First-principles data

Within DFT (PBEsol), SrNi2Cd [Pmma] is found to have a volume of 19 A^3/atom.
La10MgTi7O30 [P3, no. 143] was studied in r²SCAN+rVV10, where its volume equals 12 A^3/atom.
zinc blende BeS [F-43m, no. 216] was studied in r²SCAN+rVV10, where its volume equals 14 A^3/atom.
Within r²SCAN+rVV10, ordered PtSe0.5S0.5 [P-4m2, no. 115] is found to have a volume of 20 A^3/atom.